Calculated properties

TiO<sub>2</sub> in the rutile structure with Ti partially replaced by Ga and Mo (2 and 1, respectively, in 8 formula units), Imm2 symmetry, lowest in energy of the configurations tested, zero-stress cell, axes as in ideal rutile (a ≤ b), single domain at constant strain and 0 K by PBEsol (remark: the same calculation in r2SCAN+rVV10 missed its lab check; the cell is polar, so this may be a frozen ferroelectric's response; undoped rutile TiO2 comes out much too soft) -> b-axis large-signal dielectric constant κ for a ±1 MV/cm field swing 89.8, induced polarization ΔP<sub>b</sub> at 1 MV/cm (E ∥ b, polarity with the weaker response) 7.78 μC cm⁻², dielectric energy density at 1 MV/cm applied in the less easily polarised sense of the b axis 3.47 J/cm³, induced dipole moment per unit volume at 1 MV/cm along the dielectrically softer sense of b 7.95 μC cm⁻², energy storage density at 1 MV/cm along b, in the softer direction 3.56 J/cm³
Er-doped, O-deficient anatase TiO<sub>2</sub> (2 Er_Ti + 1 V_O in 12 f.u.), space group P1, lowest-energy configuration sampled, fully relaxed at zero pressure, a ≤ b in the parent anatase frame, single domain, strain held fixed, 0 K by LDA (remark: the same calculation in r2SCAN+rVV10 missed its lab check) -> relative permittivity ε<sub>r</sub> in the a direction from the D–E chord between ±1 MV/cm 45.8, electric-field-induced polarisation at 1 MV/cm along the stiffer of the ±a directions 3.62 μC cm⁻², ESD at 1 MV/cm along a (stiffer bias polarity) 1.76 J/cm³, P(1 MV/cm) − P(0) along a in the softer sense 4.31 μC cm⁻², a-axis stored energy density U at 1 MV/cm for the softer polarity 2.21 J/cm³
a (111) superlattice of perovskite SrTiO3 and CaZrO3, 1 and 1 cation planes in turn, stress-free, space group Pc, pseudocubic axes a ≤ b ≤ c, single domain at 0 K and fixed strain by PBEsol (remark: the same calculation in r2SCAN+rVV10 missed its lab check; the cell is polar, so this may be a frozen ferroelectric's response; omits the quantum motion that keeps real SrTiO3 non-polar) -> effective dielectric permittivity across the layers for a field swing of ±1 MV/cm 63.4, polarization induced by 1 MV/cm (normal to the layers, in the stiffer sense) 5.31 μC/cm², energy density stored at 1 MV/cm (normal to the layers, in the stiffer sense) 2.61 J/cm³, polarization induced by 1 MV/cm (normal to the layers, in the softer sense) 5.74 μC/cm², energy density stored at 1 MV/cm (normal to the layers, in the softer sense) 2.88 J/cm³
rutile-type TiO<sub>2</sub>–SiO<sub>2</sub> superlattice with (110) interfaces, 3 and 1 cation planes in turn, stress-free, space group Pmmm, the ideal rutile cell's axes a ≤ b, single domain at 0 K and fixed strain by LDA (remark: the same calculation in r2SCAN+rVV10 missed its lab check; functionals give different space groups; undoped rutile TiO2 comes out much too soft) -> effective dielectric permittivity across the layers for a field swing of ±1 MV/cm 41.7, out-of-plane polarisation induced by a field of 1 MV/cm 3.61 μC cm⁻², stored energy density at an out-of-plane field of 1 MV/cm 1.80 J/cm³
Ca-substituted perovskite BaZrO<sub>3</sub> (6 Ca on Ba sites per 8 formula units), single SQS realization, relaxed to zero stress then held at constant strain, P42mc symmetry, a ≤ b ≤ c in the pseudocubic frame, monodomain state at 0 K by LDA (remark: not checked against measurements; the perovskite cell's tilts and polarity may come from its cation order; the cell is polar, so this may be a frozen ferroelectric's response) -> secant permittivity along c between ±1 MV/cm 75.4, c-axis induced polarization at E = 1 MV/cm 6.59 μC cm⁻², energy-storage density W at E = 1 MV/cm (E ∥ c) 3.15 J/cm³
Mg-doped, O-deficient anatase TiO<sub>2</sub> (1 Mg_Ti + 1 V_O in 8 f.u.), T = 0 K, single domain, strain fixed at the zero-stress geometry, most favorable configuration found, SG Cm, ideal anatase cell axes, a ≤ b by r2SCAN+rVV10 with PBEsol's Born charges and ε∞ (remark: this method missed its lab check; the anatase cell is probably only metastable; seems to include a switch that may be irreversible; the cell is polar, so this may be a frozen ferroelectric's response) -> b-axis large-signal dielectric constant κ for a ±1 MV/cm field swing 81.6, induced polarization ΔP<sub>b</sub> at 1 MV/cm (E ∥ b, polarity with the weaker response) 3.78 μC cm⁻², dielectric energy density at 1 MV/cm applied in the less easily polarised sense of the b axis 1.70 J/cm³, induced dipole moment per unit volume at 1 MV/cm along the dielectrically softer sense of b 10.50 μC cm⁻², energy storage density at 1 MV/cm along b, in the softer direction 3.93 J/cm³
Ruddlesden-Popper Ba2HfO4, stress-free, space group I4/mmm, the ideal Ruddlesden-Popper cell's axes a ≤ b, single domain at 0 K and fixed strain by r2SCAN+rVV10 with PBEsol's Born charges and ε∞ (remark: not checked against measurements) -> b-axis large-signal dielectric constant κ for a ±1 MV/cm field swing 31.5, change in polarization along b on applying 1 MV/cm 2.70 μC cm⁻², stored energy density U under an electric field of 1 MV/cm along b 1.35 J/cm³
GdScO<sub>3</sub> perovskite, orthorhombic Pnma, pseudocubic axes a ≤ b ≤ c, single domain at 0 K, cell clamped at its zero-stress geometry by r2SCAN+rVV10 with PBEsol's Born charges and ε∞ (remark: not checked against measurements) -> relative permittivity ε<sub>r</sub> in the a direction from the D–E chord between ±1 MV/cm 26.8, induced polarization along the a axis at E = 1 MV/cm 2.28 μC cm⁻², energy storage density at 1 MV/cm along the a axis 1.11 J/cm³
periodic (111) heterostructure of alternating SrTiO<sub>3</sub> and LaAlO<sub>3</sub> perovskite layers, 2 and 2 cation planes in turn, stress-free, space group R3, pseudocubic axes a ≤ b ≤ c, single domain at 0 K and fixed strain by r2SCAN+rVV10 with PBEsol's Born charges and ε∞ (remark: this method missed its lab check; functionals give different space groups; the cell is polar, so this may be a frozen ferroelectric's response; omits the quantum motion that keeps real SrTiO3 non-polar) -> effective dielectric permittivity across the layers for a field swing of ±1 MV/cm 42.0, polarization induced by 1 MV/cm (normal to the layers, in the stiffer sense) 3.55 μC/cm², energy density stored at 1 MV/cm (normal to the layers, in the stiffer sense) 1.76 J/cm³, polarization induced by 1 MV/cm (normal to the layers, in the softer sense) 3.70 μC/cm², energy density stored at 1 MV/cm (normal to the layers, in the softer sense) 1.87 J/cm³
BaZrO<sub>3</sub> perovskite, pseudomorphic (110) layer, in-plane strain ε<sub>xx</sub> = ε<sub>yy</sub> = 0%, C2/m, pseudocubic axes b ≥ a, one domain, constant-strain conditions at 0 K by LDA (remark: not checked against measurements; its symmetry isn't settled) -> effective out-of-plane k value over ±1 MV/cm 49.3, field-induced polarization perpendicular to the film at 1 MV/cm 4.28 μC cm⁻², dielectric energy storage density under a field of 1 MV/cm perpendicular to the film 2.12 J/cm³
perovskite BaTiO3, (111) film clamped to the lattice of SrRuO3, space group R3m, pseudocubic axes a ≤ b ≤ c, single domain at 0 K and fixed strain by LDA (remark: the same calculation in r2SCAN+rVV10 missed its lab check; seems to include a switch that may be irreversible; the cell is polar, so this may be a frozen ferroelectric's response) -> effective out-of-plane k value over ±1 MV/cm 317, out-of-plane induced polarization at 1 MV/cm (stiffer sense) 8.45 μC cm⁻², energy-storage density W at 1 MV/cm normal to the film in the stiffer sense 3.74 J/cm³
TiO<sub>2</sub> in the rutile structure with Ti partially replaced by La and Ta (1 and 1, respectively, in 8 formula units), lowest-energy ordering found, stress-free lattice, symmetry P1, ideal rutile axes chosen so that a ≤ b, single domain, mechanically clamped response at 0 K by r2SCAN+rVV10 with PBEsol's Born charges and ε∞ (remark: this method missed its lab check; the rutile cell is partly reconstructed; the cell is polar, so this may be a frozen ferroelectric's response; undoped rutile TiO2 comes out much too soft) -> secant permittivity along c between ±1 MV/cm 50.5, polarization change ΔP from 0 to 1 MV/cm along the stiffer of the ±c directions 4.19 μC cm⁻², capacitive energy density on charging to 1 MV/cm along +c or −c, whichever is dielectrically stiffer 2.06 J/cm³, P(1 MV/cm) − P(0) along c in the softer sense 4.57 μC cm⁻², capacitive energy density at a c-axis field of 1 MV/cm (dielectrically softer polarity) 2.33 J/cm³
anatase TiO2 with 1 Sn for Ti in 8 formula units, stress-free, space group P-42m, the ideal anatase cell's axes a ≤ b, single domain at 0 K and fixed strain by r2SCAN+rVV10 with PBEsol's Born charges and ε∞ (remark: this method missed its lab check) -> b-axis large-signal dielectric constant κ for a ±1 MV/cm field swing 54.4, change in polarization along b on applying 1 MV/cm 4.72 μC cm⁻², stored energy density U under an electric field of 1 MV/cm along b 2.34 J/cm³
Ruddlesden-Popper Sr4Ti3O10 with 1 Zr for Ti in 2 formula units, stress-free, space group C2/m, the ideal Ruddlesden-Popper cell's axes a ≤ b, single domain at 0 K and fixed strain by LDA (remark: the same calculation in r2SCAN+rVV10 missed its lab check) -> b-axis large-signal dielectric constant κ for a ±1 MV/cm field swing 108, change in polarization along b on applying 1 MV/cm 9.44 μC cm⁻², stored energy density U under an electric field of 1 MV/cm along b 4.28 J/cm³
rutile TiO<sub>2</sub> supercell (8 formula units) containing 1 oxygen vacancy and 1 Be substituting for Ti, lowest-energy ordering found, stress-free lattice, symmetry P1, ideal rutile axes chosen so that a ≤ b, single domain, mechanically clamped response at 0 K by PBEsol (remark: the same calculation in r2SCAN+rVV10 missed its lab check; the cell is polar, so this may be a frozen ferroelectric's response; undoped rutile TiO2 comes out much too soft) -> secant permittivity along c between ±1 MV/cm 59.4, polarization change ΔP from 0 to 1 MV/cm along the stiffer of the ±c directions 5.12 μC cm⁻², capacitive energy density on charging to 1 MV/cm along +c or −c, whichever is dielectrically stiffer 2.53 J/cm³, P(1 MV/cm) − P(0) along c in the softer sense 5.23 μC cm⁻², capacitive energy density at a c-axis field of 1 MV/cm (dielectrically softer polarity) 2.60 J/cm³
perovskite BaTiO3 with 5 Zr for Ti in 8 formula units, one quasi-random cell, stress-free, space group Pm, pseudocubic axes a ≤ b ≤ c, single domain at 0 K and fixed strain by PBEsol (remark: not checked against measurements; functionals give different space groups; the cell is polar, so this may be a frozen ferroelectric's response) -> relative permittivity ε<sub>r</sub> in the a direction from the D–E chord between ±1 MV/cm 96.5, induced polarization along the a axis at E = 1 MV/cm 8.46 μC cm⁻², energy storage density at 1 MV/cm along the a axis 3.93 J/cm³
RP Sr<sub>5</sub>Ti<sub>4</sub>O<sub>13</sub>, (001) film clamped to the lattice of SrMoO3, space group Cmc21, the ideal Ruddlesden-Popper cell's axes a ≤ b, single domain at 0 K and fixed strain by r2SCAN+rVV10 with PBEsol's Born charges and ε∞ (remark: this method missed its lab check; the cell is polar, so this may be a frozen ferroelectric's response) -> effective out-of-plane k value over ±1 MV/cm 35.9, field-induced polarization perpendicular to the film at 1 MV/cm 3.09 μC cm⁻², dielectric energy storage density under a field of 1 MV/cm perpendicular to the film 1.54 J/cm³
SrZrO<sub>3</sub> perovskite, film orientation (110), biaxial strain +2%, space group Pnma (No. 62), pseudocubic frame with a ≤ b, single domain, temperature 0 K, constant strain by r2SCAN+rVV10 with PBEsol's Born charges and ε∞ (remark: not checked against measurements) -> effective out-of-plane k value over ±1 MV/cm 33.6, field-induced polarization perpendicular to the film at 1 MV/cm 2.89 μC cm⁻², dielectric energy storage density under a field of 1 MV/cm perpendicular to the film 1.44 J/cm³
TiO<sub>2</sub> in the rutile structure with Ti partially replaced by B and Ta (1 and 1, respectively, in 8 formula units), lowest-energy ordering found, stress-free lattice, symmetry P1, ideal rutile axes chosen so that a ≤ b, single domain, mechanically clamped response at 0 K by LDA (remark: the same calculation in r2SCAN+rVV10 missed its lab check; the cell is polar, so this may be a frozen ferroelectric's response; undoped rutile TiO2 comes out much too soft) -> b-axis large-signal dielectric constant κ for a ±1 MV/cm field swing 111, induced polarization ΔP<sub>b</sub> at 1 MV/cm (E ∥ b, polarity with the weaker response) 8.18 μC cm⁻², dielectric energy density at 1 MV/cm applied in the less easily polarised sense of the b axis 3.76 J/cm³, induced dipole moment per unit volume at 1 MV/cm along the dielectrically softer sense of b 11.24 μC cm⁻², energy storage density at 1 MV/cm along b, in the softer direction 5.44 J/cm³
rutile TiO<sub>2</sub> supercell (8 formula units) containing 1 oxygen vacancy and 2 Ga substituting for Ti, most stable ordering in the search, (001) layer under +2% equibiaxial strain, P1 phase, a ≤ b along the ideal rutile axes, evaluated for one domain at constant strain and 0 K by r2SCAN+rVV10 with PBEsol's Born charges and ε∞ (remark: this method missed its lab check; the cell is polar, so this may be a frozen ferroelectric's response; undoped rutile TiO2 comes out much too soft) -> effective out-of-plane k value over ±1 MV/cm 51.5, out-of-plane induced polarization at 1 MV/cm (stiffer sense) 4.43 μC cm⁻², energy-storage density W at 1 MV/cm normal to the film in the stiffer sense 2.20 J/cm³
magnesium-doped TiO<sub>2</sub> anatase with interstitial hydrogen (1 Mg in place of Ti and 2 H_int in 16 formula units), space group P1, lowest-energy configuration sampled, fully relaxed at zero pressure, a ≤ b in the parent anatase frame, single domain, strain held fixed, 0 K by LDA (remark: the same calculation in r2SCAN+rVV10 missed its lab check) -> b-axis large-signal dielectric constant κ for a ±1 MV/cm field swing 48.8, induced polarization ΔP<sub>b</sub> at 1 MV/cm (E ∥ b, polarity with the weaker response) 4.22 μC cm⁻², dielectric energy density at 1 MV/cm applied in the less easily polarised sense of the b axis 2.10 J/cm³, induced dipole moment per unit volume at 1 MV/cm along the dielectrically softer sense of b 4.24 μC cm⁻², energy storage density at 1 MV/cm along b, in the softer direction 2.12 J/cm³
rutile TiO<sub>2</sub> supercell (8 formula units) containing 1 oxygen vacancy and 2 Sc substituting for Ti, -2% biaxially strained (110) film, most stable arrangement identified, orthorhombic Imm2, axes as in ideal rutile, taking a ≤ b, single-domain state at constant strain and 0 K by r2SCAN+rVV10 with PBEsol's Born charges and ε∞ (remark: this method missed its lab check; for one orientation of the dopants; undoped rutile TiO2 comes out much too soft) -> effective out-of-plane k value over ±1 MV/cm 17.0, out-of-plane induced polarization at 1 MV/cm (stiffer sense) 1.41 μC cm⁻², energy-storage density W at 1 MV/cm normal to the film in the stiffer sense 0.70 J/cm³
TiO<sub>2</sub> (rutile), film with -1% biaxial strain in the (111) plane, C2/m symmetry, ideal rutile frame with a ≤ b, single-domain state at constant strain and 0 K by LDA (remark: the same calculation in r2SCAN+rVV10 missed its lab check; undoped rutile TiO2 comes out much too soft) -> effective out-of-plane k value over ±1 MV/cm 219, field-induced polarization perpendicular to the film at 1 MV/cm 19.31 μC cm⁻², dielectric energy storage density under a field of 1 MV/cm perpendicular to the film 8.55 J/cm³
Ba-substituted perovskite SrTiO<sub>3</sub> (3 Ba on Sr sites per 4 formula units), lowest arrangement found, (001) film at +3% biaxial strain, space group Pmm2, pseudocubic axes a ≤ b, single domain at 0 K and fixed strain by LDA (remark: the same calculation in r2SCAN+rVV10 missed its lab check; for one orientation of the dopants; the cell is polar, so this may be a frozen ferroelectric's response; omits the quantum motion that keeps real SrTiO3 non-polar) -> effective out-of-plane k value over ±1 MV/cm 63.0, field-induced polarization perpendicular to the film at 1 MV/cm 5.49 μC cm⁻², dielectric energy storage density under a field of 1 MV/cm perpendicular to the film 2.71 J/cm³